Task: estimate the HSE06 with independent particles result for orthorhombic Ca(N3)2 (No. 70) (wavelength: 589).
Answer: HSE06 absorption coefficient at 589 nm 0 per μm, electronic dielectric constant ε_∞ (HSE06, IPA) 3.49 and HSE06 Abbe number 26.2

Q: What does HSE06 with independent particles give for BaSrTi2O6 (P4/mmm) (wavelength: 589)?
A: The HSE06 absorption coefficient at 589 nm is 0 per μm, the electronic dielectric constant ε_∞ (HSE06, IPA) is 4.82 and the HSE06 Abbe number is 19.5.
Measurements on Ba0.5Sr0.5TiO3 (alloy, Pm-3m) find an electronic permittivity of 5.72 (298 K, square of refractive index, film deposited at 40% OMR, refractive index squared).

Task: estimate the HSE06 with independent particles result for chalcopyrite-type CuPN2 (wavelength: 589).
Answer: HSE06 absorption coefficient at 589 nm 0 per μm, electronic dielectric constant ε_∞ (HSE06, IPA) 5.02 and HSE06 Abbe number 30.4

Q: What does HSE06 with independent particles give for rhombohedral LaGaO3 (wavelength: 589)?
A: The HSE06 absorption coefficient at 589 nm is 0 per μm, the electronic dielectric constant ε_∞ (HSE06, IPA) is 4.09 and the HSE06 Abbe number is 46.7.